DFT-r2SCAN gives Mg6GaSn5 in P2/m a shear modulus of 11.0 GPa, a Young's modulus of 30.9 GPa, a Poisson ratio of 0.40, a density of 4.94 g/cm³, a hydrostatic bulk modulus of 51.2 GPa and a universal anisotropy index of 2.3.
DFT-r2SCAN gives TaNbMoMn in F-43m a wavelength (dip in reflectance) of 650 nm and a reflectance (dip in reflectance) of 54 %.
DFT-r2SCAN gives Y$_6$MgZn$_5$ intermetallic in Immm a colour CIELAB (L*) of 76, a colour CIELAB (a*) of 1, a colour CIELAB (b*) of 0.00 and a colour CIELAB (C*) of 1.
DFT-r2SCAN gives Y4PdGa3 in Pmm2 an elastic constant (C44) of 43.8 GPa, an elastic constant (C55) of 23.8 GPa and an elastic constant (C66) of 61.7 GPa.
DFT-r2SCAN gives Sc$_3$Pd$_3$Zn$_2$ intermetallic in P6$_3$/mcm a states at the Fermi level per eV per atom of its element (Sc 3d) of 1.36, a states at the Fermi level per eV per atom of its element (Pd 4d) of 0.16 and a states at the Fermi level per eV per atom of its element (Zn 3d) of 0.011.
r²SCAN+rVV10 shifted to the HSE06 gap predicts that Be$_2$Te$_7$Cl$_6$ in Pnnm has a refractive index at long wavelengths of 2.79, an electronic permittivity of 7.78, a refractive index at 589 nm of 3.52, a birefringence at long wavelengths of 0.673, a birefringence at 589 nm of 1.379 and an onset of direct absorption at 1 per μm of 2.22 eV.
r²SCAN+SOC gives CrRu$_3$ intermetallic in P6$_3$/mmc a magnetic anisotropy constant of -2.37 MJ/m³, a magnetic anisotropy energy of -0.79 meV per magnetic atom and a spin magnetisation of 0.17 T.
DFT-r2SCAN gives the calcium cobalt arsenide Ca$_2$Co$_{12}$As$_7$ in P-6 a bulk modulus of 145 GPa.
r²SCAN+U shifted to the HSE06 gap gives the silver copper chromium oxide AgCuCr$_2$O$_4$ in P-6m2 an onset of direct absorption at 1 per μm of 2.94 eV, a calculated onset above band gap of 0.22 eV, an onset of direct absorption at 10 per μm of 3.67 eV, a direct absorption at 589 nm of 0.00 per μm and an efficiency of an ideal solar cell 0.5 μm thick by direct absorption of 3.9 %.
GW (G0W0 from r²SCAN) gives Ca$_4$BiPO in I4mm a calculated band gap of 2.32 eV.
DFT-r2SCAN gives ScPd$_5$ intermetallic in Cmmm a nearest neighbours (Pd–Pd) of 2.78 Å and a nearest neighbours (Sc–Pd) of 2.78 Å.
DFT-r2SCAN gives Sc$_5$ZrIn$_2$ intermetallic in Pbam a resistivity times mean free path along worst axis of 32.4 ×10⁻¹⁶ Ω m² and a spin polarisation of current of -14 %.
DFT-HSE06 gives CrTa$_2$O$_5$N in Cmmm a calculated least direct gap of 2.99 eV and a calculated band gap with spin-orbit coupling of 2.90 eV.
DFT-r2SCAN predicts that Pd$_5$Ga intermetallic in C2/m has a field gradient Vzz (Ga) of 3.44 ×10²¹ V/m², a field gradient's asymmetry (Ga) of 0.83, a quadrupole coupling size (Ga) of 14.2 MHz and a highest NQR line (Ga) of 7.89 MHz.
r²SCAN+rVV10 gives AsS (arsenic(II) sulfide) in Pbcn an electron mass within layers of 1.3 m_e, an electron density of states mass of 0.58 m_e, an effective density of conduction states at 300 K of 1.1e+19 per cm³, a distance to the next conduction band of 0.00 eV, a hole mass of 0.92 m_e and a hole mass within layers of 1.3 m_e.
DFT-r2SCAN predicts that the barium palladium silicide BaPd$_4$Si$_4$ in I4/m has a states at the Fermi level per eV per atom of its element (Ba 5d) of 0.57, a states at the Fermi level per eV per atom of its element (Pd 4d) of 0.053 and a states at the Fermi level per eV per atom of its element (Si 3p) of 0.12.
DFT-r2SCAN gives ZrFePt2 in I4/mmm, #139 a field gradient Vzz (Zr) of -2.36 ×10²¹ V/m², a field gradient's asymmetry (Zr) of 0.00, a quadrupole coupling size (Zr) of 10.1 MHz, a highest NQR line (Zr) of 3.02 MHz, a field gradient Vzz (Fe) of 6.87 ×10²¹ V/m² and a field gradient's asymmetry (Fe) of 0.00.
r²SCAN+rVV10 shifted to the HSE06 gap gives BaSb$_2$Te$_4$ in Fdd2 a refractive index at 589 nm (along a) of 5.09, a refractive index at 589 nm (along b) of 4.32 and a refractive index at 589 nm (along c) of 4.58.
r²SCAN+U gives the zinc manganese fluoride ZnMnF$_4$ in C2/c a hole mass (at 24° from [101]) of 2.3 m_e, a hole mass (along b) of 11 m_e and a hole mass (at 19° from [10−1]) of 47 m_e.
r²SCAN+rVV10 predicts that Cs2AsBr5 in I4mm, #107 has a distance to the next valence band of 0.63 eV.
DFT-r2SCAN gives SrLa$_4$ON$_4$ in I4/m a field gradient Vzz (Sr) of 2.58 ×10²¹ V/m², a field gradient's asymmetry (Sr) of 0.00, a quadrupole coupling size (Sr) of 19.0 MHz, a highest NQR line (Sr) of 3.17 MHz, a field gradient Vzz (La) of 9.47 ×10²¹ V/m² and a field gradient's asymmetry (La) of 0.55.
DFT-r2SCAN gives La2IrPdCu in P4/nmm a colour CIELAB (L*) of 77, a colour CIELAB (a*) of 1, a colour CIELAB (b*) of -1 and a colour CIELAB (C*) of 2.
DFT-r2SCAN predicts that Ta3NbGa2C2 in P3m1 has a states at Fermi level with spin-orbit coupling of 0.40 per eV per atom.
r²SCAN shifted to the HSE06 gap predicts that Sr$_4$OF$_6$ in P4$_2$/nmc has a refractive index at long wavelengths of 1.51, an electronic permittivity of 2.28, a refractive index at 589 nm of 1.52, a birefringence at long wavelengths of 0.001, a birefringence at 589 nm of 0.003 and a Abbe number of 66.